Calculated properties

crystal, symmetry, system, theory, remark, density of states within about 0.2 eV of the Fermi level [states/eV per atom]
WMoGe2Si2, P4mm, -, DFT (PBEsol), -, 0.160
Y2In, P63/mmc, "(11-20) surface, 10.6 Å film", DFT (PBE), -, 1.140
CN2Zr3, No. 164, "(10-10) facet, t_film = 8.5 Å", DFT (PBE), doubtful, 0.343
AsGaNi2, No. 31, "(100) facet, t_film = 6.9 Å", DFT (LDA), -, 0.540
MoSi4W, No. 65, "(100) facet, t_film = 9.0 Å", DFT (LDA), -, 0.451
AlGe2SnY2, No. 12, -, AM05, -, 0.404
TiNbSi4, Amm2, "(010) surface, 7.0 Å film", PBE+D2, -, 0.485
WO2, -, "(110) film, about 10 Å thick", DFT (PBEsol), -, 0.353